DFT results

With DFT (PBEsol), we obtain for Zr3TiO8 in I-42m (+1.6% biaxial strain in the (001) plane, other dimensions held) (remark: doubtful) a me* of 1.44 mₑ.
Calculations on HKP in P1 with DFT (PBEsol) yield a me* of 0.48 mₑ.
Calculations on monoclinic aluminum niobate in C2/m (-0.8% strain applied along the [010] axis) with DFT (PBEsol) (remark: doubtful) yield a me* of 1.30 mₑ.
Calculations on S9Sb2Si3 in P63/m (biaxially strained by +1% in the (0001) plane) with rev-vdW-DF2 yield a me* of 0.84 mₑ.
Calculations on LuN4O2Ta2Y in Fmm2 (in the unit cell of LaLuTa2N4O2) with mBEEF yield a me* of 0.50 mₑ.
With DFT-LDA, we obtain for AuBr4Tl in C2/m a me* of 0.65 mₑ.
Calculations on moissanite-6H (silicon carbide) (strained +1.5% in shear between [1-100] and [11-20]) with DFT (PBEsol) yield a me* of 0.47 mₑ. In experiments on unstrained SiC (6H, P63mc), the electron mass is 0.61 m_e.
With DFT (PBEsol), we obtain for Li2InAlS2TeSe in P1 a me* of 0.30 mₑ.
Calculations on Li2SnTe3 in Cm (Cm order) with DFT (PBEsol) (remark: doubtful: the gap is so narrow that the bands may be inverted) yield a me* of 0.24 mₑ.
Calculations on O8Si2SnZr in I-4 (biaxially strained by -3% in the (001) plane) with MS-B86bl yield a me* of 0.47 mₑ.
Calculations on CSe in Pnma with HSE06+D3 (remark: doubtful) yield a me* of 1.45 mₑ.
Calculations on CdPb4S5 in I4 with WC yield a me* of 0.21 mₑ.
With r2SCAN meta-GGA, we obtain for AuCdF5 in P-1 (in the unit cell of CaAuF5) a me* of 2.62 mₑ.
Calculations on C2Cl2FNS in P212121 ((001) plane strained biaxially by +3.6%, remaining dimensions unchanged) with HSE06+D3 yield a me* of 2.99 mₑ.
With HSE06 hybrid DFT, we obtain for Al3Cd2GaS8 in C2 a me* of 0.26 mₑ.
With vdW-DF2, we obtain for HfSe8W2 in P-3m1 (remark: doubtful) a me* of 0.77 mₑ.
With r2SCAN meta-GGA, we obtain for SrCa3Zn2N2As2 in Pm a me* of 0.74 mₑ.
With r2SCAN meta-GGA, we obtain for Ga2AlB2As5 in Cm (+1% biaxial strain in the (010) plane) a me* of 0.34 mₑ.
With DFT (PBEsol), we obtain for bismuth scandate in R3c (remark: doubtful) a me* of 0.73 mₑ.
With MVS, we obtain for C18H12N4 in P-1 (pressurized to 1.5 GPa) a me* of 1.04 mₑ.
Calculations on LaLiS2 in R-3m with sX-LDA yield a me* of 0.44 mₑ.
Calculations on As2CdNa4 in R-3m (biaxially strained by -1.2% in the (0001) plane) with optB88-vdW (remark: doubtful: the differences between the cells may be largely numerical noise or rounding) yield a me* of 0.14 mₑ.
With DFT (PBEsol), we obtain for BeMg3S2Se2 in R3m (biaxially strained by -0.75% in the (10-10) plane) a me* of 0.24 mₑ.
Calculations on C23H12F3NO6S4 in P-1 with HSE06+D3(BJ) yield a me* of 4.74 mₑ.